Crystal & Space group & System & Functional & Result & lab value \\
\hline
rhombohedral ordered Sc0.6Al0.4N & R-3m & (0001)-plane biaxial strain: -4.5%, cell clamped out of plane & DFT-PBEsol & mean distance to the nearest neighbour 2.069 Å; shortest distance from Sc to its first shell of neighbours 2.139 Å; longest distance from Sc to its first shell of neighbours 2.140 Å & - \\
trigonal Se & P3221 & -1.6% biaxial strain in the (10-10) plane & vdW-DF-cx & computed band gap 0.5 eV & unstrained Se (P3121): band gap 1.8 eV (0 K) \\